Computed values

With r²SCAN, we obtain for an O atom (neighbours Zn at 1.87 Å (which has 4 O), Zn at 1.99 Å (4 O), Zn at 2.06 Å (5 O), In at 2.24 Å (5 O)) in amorphous InGaZnO4 with a low mass density of 4.75 g cm⁻³ (melt-quench model no. 3, without defects) (remark: not checked against measurements; a learned potential made the glass) an initial-state oxygen 1s core-electron binding energy minus its mean value in the film without defects of -0.22 eV.
With r2SCAN ΔSCF on r2SCAN+rVV10 geometries, we obtain for a C atom (in C9H24HfN3O3; bonded to 2 H, N and C; one of 2 alike) of the adsorbed product of the step O-Hf(NEtMe)3* + O3 → O-Hf(NEtMe)2(NMeCHMe-OOOH)* (earlier: Hf(NEtMe)4 binds at O-H and loses NEtMe as HNEtMe) on α-cristobalite SiO2(101) with 4.9 Q³ silanols/nm² (adsorbate coverage of 0.61 per nm²) (remark: not checked against measurements; the product may have lower forms) a ΔBE(C 1s) vs. gas-phase TEMAHf (reference C bonded to 2 H, N and C) of -0.08 eV, an initial-state part of the C 1s shift (relative to C bonded to 2 H, N and C in gaseous Hf(NEtMe)4) of 0.45 eV and a final-state (screening) part of the C 1s shift (relative to C bonded to 2 H, N and C in gaseous Hf(NEtMe)4) of -0.53 eV.